Simulation summary

a Si dangling bond (backed by one Ge, one O and one Si) near the interface of HfO2/SiO2 on Si0.75Ge0.25(001) strained to Si, 0.6 Å into the Si0.75Ge0.25 from interface 1, the upper (001) face of Si0.75Ge0.25 against SiO2, total charge 0, reaction: Si-H + H2S → Si-SH + H2 by RPBE (remark: one path at one site in one model; an end point may not be fully relaxed; not checked against measurements) -> energy of the transition state relative to the neutral passivated site alone and H2S in the gas 3.41 eV